According to detailed balance with unit sticking on r2SCAN+rVV10//rev-vdW-DF2, Ta(CH3O)5 adsorbed on Si-terminated TaSi2(10-12) (remark: the same calculation in rev-vdW-DF2 missed its lab check on binding energies) has a log10(k_d/s⁻¹) for desorption at 200 °C of 0.6, a log10(k_d/s⁻¹) for desorption at 300 °C of 4.2 and a log10(k_d/s⁻¹) for desorption at 400 °C of 6.7.

According to r2SCAN+rVV10, the band of the umbrella of SiH3 bonded to Ge (one mode per cell) at the reacting site after the step SiH3Cl(g) → SiH3* + Cl* (at neighbouring atoms of two dimers in one row (bare Ge and bare Ge)) on otherwise hydrogen-saturated 2×1 silicon (001) surface (2.4 nm² cell) (remark: not checked against measurements; this method's intensities are noisy on Si and Ge, and weak ones by twofold or more; the product may have lower forms) has an infrared intensity I_⊥ (per cell, field perpendicular to the surface plane) of 130 km/mol.

At the PBE0-D3(BJ)//ωB97X-D3(BJ) level, the gas-phase dissociative electron attachment e⁻ + GeMeBr2 → GeMeBr + Br⁻ (remark: not checked against measurements) shows a thermochemical threshold E_th(0 K) of -1.06 eV.

At the transition-state theory on optB88-vdW//r2SCAN+rVV10 level, tetrakis(dimethylamido)hafnium adsorbed on a full inhibitor layer of acetylacetone (enol) (bound by Hacac → C5H7O2* + ½ H2; 3.3 per nm²), less one molecule per cell, on bare Mo(110) (1.54 nm² cell, gas at 10 Pa) (remark: not checked against measurements; with estimated vibrations) shows a log10(θ) at adsorption-desorption equilibrium for the intact molecule, 250 °C, reactions ignored of -6.6.

According to r2SCAN, an O atom (neighbours Ga at 1.81 Å (which has 4 O), Zn at 1.86 Å (3 O), Zn at 1.96 Å (4 O); 2.75 Å from the defect) at an O vacancy holding one H (charge +1; as H on metal; the missing O was bonded to 2 Ga and 2 Zn; nearest metals Ga at 1.8 Å, Zn at 2.0 Å, Ga at 2.5 Å, Zn at 2.7 Å and Zn at 2.9 Å) in a-GaZnO (Ga:Zn = 1:1) (remark: such values missed their lab check; a learned potential made the glass) has a C_Q(¹⁷O) of 5.35 MHz and an EFG tensor asymmetry of 0.54.

According to rev-vdW-DF2, the reaction SiCl3OCH(CH2N(CH3)2)(CH3)* → SiCl2OCH(CH2N(CH3)2)(CH3)* + Cl* on Ni-terminated δ-Ni2Si(100) (axes b < a < c) (remark: this method missed its lab check; it probably has a faster way to split; DFT didn't follow the whole path) has a forward activation barrier from the adsorbed reactant of 0.24 eV and a saddle-point energy with respect to the gaseous reactant of -1.49 eV.

According to DD-RSH-CAM, H on N's site in YAl3N4 (Cm) (an ordered alloy, on the 2a site with 2 Al + 2 Y neighbours at a mean 1.99 Å) has a most positive thermodynamically stable charge state of 2 e and a lowest stable charge state q of 0.00 e.

At the harmonic transition-state theory on r2SCAN+rVV10//rev-vdW-DF2 level, the dissociation step O2(a) → 2 O(a) over Ru(0001) with an acac surface density of 1.9 nm⁻² (1.59 nm² cell, acac: acetylacetonate) (remark: the same calculation in rev-vdW-DF2 missed its lab check on clean surfaces' barriers; any barrier to entering the layer is left out; no saddle, as the path falls straight to the products) shows a log10 of the reactive sticking probability at 300 °C, assuming no blocking by the layer of 0.0.

According to RPBE//rev-vdW-DF2, the surface dissociation step AlFI* + * → AlF* + I* on Al/Co-terminated CoAl(110) (remark: this method puts whole depositions too far uphill; a bond is so stretched that an adsorbate may be little more than its pieces) has a ΔE_rxn (species adsorbed separately) of -0.18 eV.

At the HSE06 (partly with r2SCAN force constants) + T-matrix and Boltzmann transport level, a substitutional As impurity in α-germanium (charge +1, no free-carrier scattering, 1e20 defects/cm³) (remark: the same calculation in r2SCAN missed its lab check on dopants that give free carriers) shows a mean rate of pure mass-difference scattering of phonons by defects at 0.5 THz of 1e-05 ns⁻¹, a mean rate of pure mass-difference scattering of phonons by defects at 1 THz of 0.00019 ns⁻¹, a mean rate of pure mass-difference scattering of phonons by defects at 1.5 THz of 0.0013 ns⁻¹, a mean rate of pure mass-difference scattering of phonons by defects at 2 THz of 0.011 ns⁻¹, a mean rate of pure mass-difference scattering of phonons by defects at 3 THz of 0.034 ns⁻¹ and a mean rate of pure mass-difference scattering of phonons by defects at 4 THz of 0.019 ns⁻¹.

At the r2SCAN level, As substituting for Si at the coincidence interface of tetragonal MoSi2(110) with Si-terminated 3C-SiC(111) (one solute atom per 0.71 nm², matched at 4:9 surface cells, rotated by 0.1°, SiC strained by -2% and -2.3%) (remark: not checked against measurements; an idealized interface, with no sites tried inside the SiC) shows an impurity segregation energy at the most favourable site with respect to a substitutional lattice site in bulk MoSi2 (negative = exothermic) of -0.82 eV.

According to r2SCAN+rVV10, the reaction O-AlMe2* + H2O + H2O → O-AlMe(OH)* + CH4 + H2O (co-reactant's ligand exchange; following O-H* + AlMe3 → O-AlMe2* + CH4; the grafted Al is bonded to one O and one OH of the surface) on SiO2(101) surface (α-cristobalite) bearing 4.9 OH/nm² as single silanols (1.63 nm² cell) has a Bader charge of the reacting Al atom at the transition state of 2.49 e and a Bader charge of the reacting C atom at the transition state of -0.72 e.

At the r2SCAN-D4//ωB97X-D3(BJ) level, an intermediate minimum on the potential energy surface for the gas-phase ligand exchange Ti(CH3)Cl3 + AlH3 → TiH(CH3)Cl2 + AlH2Cl (singlet, with both the old and the new bonds) (remark: not checked against measurements) shows an enthalpy minus the summed enthalpies of the isolated reactants, all at 298 K of -84.6 kJ mol⁻¹.

At the ωB97M-V//r2SCAN+rVV10 level, SiCl4 on an unpassivated rutile TiO2(110) surface (coverage 0.87 per nm², intact) (remark: not checked against measurements; depends on the slab's thickness; at best metastable, as a reacted form is lower in r2SCAN+rVV10) shows an adsorption energy (negative if bound) of -0.79 eV.

According to r2SCAN+rVV10, wz-AlN:Ca,Ta with 25% Ca and 12.5% Ta as percentages of all cation sites (stress-free, one quasi-random Al30Ca12Ta6N48 cell) (remark: not checked against measurements) has an a-axis length of 3.316 Å and a c-axis length of 5.171 Å.

According to LDA, wurtzite AlN with Sc on 33.3% of the cation sites ((0001) film at -1% biaxial strain, one quasi-random Al32Sc16N48 cell, uniform polarization reversal through the layered hexagonal structure) (remark: not checked against measurements) has an energy barrier for polarization reversal of 246.0 meV per formula unit and a total energy change on polarization reversal with the dopant configuration frozen of 1.3 meV per formula unit.

At the PBEsol on HSE06 geometries level, the F–vacancy complex (F_C–V_Si) in 4H-carborundum (4H polytype, charge +1, spin 1, on the hexagonal site of Si and the quasi-cubic site of C, about Cs symmetry, nucleus: Si with 4 C at 1.83 to 1.91 Å, 1.83 Å from the atom with the most spin, mean of 2 alike, the lower in isotropic coupling's size of 2 such) shows a local spin population from Voronoi analysis of 0.011 electrons.

According to r2SCAN-D4/SMD//B3LYP-D4, the Ge-O hydrolysis step in acidic wet etching of GeO2 (modeled by the Ge(OH)F2-OGe(OH)3 cluster) with aqueous H3O⁺ (3 further explicit waters, etchant at 1 mol/L, associative path) (remark: this method missed its lab check; the change with temperature is unreliable; probably too high, as the hydronium must stay beside the bond) has a log10(k_Eyring/s⁻¹) per bond at 80 °C with 1 mol/L etchant of 4.0 and a log10(k_Eyring/s⁻¹) per bond at 160 °C with 1 mol/L etchant of 3.4.

According to ωB97X-D3(BJ), the pre-reaction complex for the gas-phase abstraction reaction WO2Cl2 + H → WO2Cl + HCl (doublet) has a ΔS(298 K, 1 bar) relative to separated reactants of -63.4 J/(mol K), a Hirshfeld group charge Q of the atoms originating from the first reactant of -0.03 e and a net spin population (α − β) on the first reactant moiety of 0.06.

According to rev-vdW-DF2, an adlayer of NH3 on Rh(111) (1.01 nm² cell) has an adsorption energy per adsorbate averaged over the adlayer, 1.0 per square nanometre, negative if bound of -1.14 eV, an adsorption energy per adsorbate averaged over the adlayer, 2.0 per square nanometre, negative if bound of -1.05 eV, an adsorption energy per adsorbate averaged over the adlayer, 3.0 per square nanometre, negative if bound of -0.98 eV, an adsorption energy per adsorbate averaged over the adlayer, 4.0 per square nanometre, negative if bound of -0.92 eV, an adsorption energy per adsorbate averaged over the adlayer, 5.0 per square nanometre, negative if bound of -0.78 eV and an adsorption energy per adsorbate averaged over the adlayer, 6.0 per square nanometre, negative if bound of -0.70 eV.

According to rev-vdW-DF2//r2SCAN+rVV10, the reaction I(g) → I(surface) on RuAl(110) slab, initially bare, with I surface coverage of 8.0 atoms per square nanometre (1.00 nm² cell) (remark: r2SCAN+rVV10 missed its lab check; r2SCAN+rVV10's magnetism here may be an artefact) has a mean ΔE_rxn from zero up to this coverage of -2.77 eV.

At the scalar-relativistic r2SCAN level, an isolated pair of neutral V and Tl atoms (lowest electronic state found) shows an E(HOMO) at a distance of 0.3 Å of -5.67 eV, an E(HOMO) at a distance of 0.35 Å of -5.59 eV, an E(HOMO) at a distance of 0.4 Å of -3.87 eV, an E(HOMO) at a distance of 0.45 Å of -4.05 eV, an E(HOMO) at a distance of 0.5 Å of -4.04 eV and an E(HOMO) at a distance of 0.6 Å of -4.56 eV.

At the RPBE//rev-vdW-DF2 level, the cleavage of adsorbed CHCHC into adsorbed CHCC and one H adatom on the Si-terminated (021) face of TiSi2 in the C49 structure (lattice constants ordered a < c < b) (remark: a much lower path may exist) shows a forward activation barrier from the adsorbed reactant of 1.63 eV.

According to harmonic transition-state theory on RPBE//rev-vdW-DF2, the reaction H2O* + O* → 2 OH* on Si-terminated tetragonal MoSi2(112) precovered with 14.5 O per nm² (1.24 nm² cell) (remark: the surface itself rearranges; the layer has a lower arrangement that the search missed; the layer rearranges into a lower form than its reference; may include a further rebuilding of the surface) has a log10 of the forward rate constant in site⁻¹ s⁻¹ at 200 °C and unit coverages of 13.0, a log10 of the forward rate constant in site⁻¹ s⁻¹ at 300 °C and unit coverages of 13.1 and a log10 of the forward rate constant in site⁻¹ s⁻¹ at 400 °C and unit coverages of 13.1.